First-principles data

When intermetallic InSn2Bi (I-42d) is calculated with r²SCAN+rVV10, the magnetic moment per atom is 0.00 μ_B/atom.

We ran DD-r²SCANH with spin-orbit coupling on the strontium silver technetium oxide Sr2AgTcO6 (P2_1/c) and found that its minimum direct energy gap less the fundamental gap with the dielectric-dependent hybrid DD-r²SCANH is 0.00 eV.

We ran r²SCAN on the (101) face of intermetallic FePt (I4_1/amd) and found that its surface energy σ is 1.91 J/m2.

We ran r²SCAN on Ti4Ir2O (Fd-3m) (remark: the magnetic order is undecided) and found that its largest local moment is 0.11 μ_B, its magnetization is 0.08 T, its absolute value of the spin polarization at EF is 26 % and its energy of the lowest non-ferromagnetic order relative to the ferromagnetic state is 1.6 meV per magnetic atom.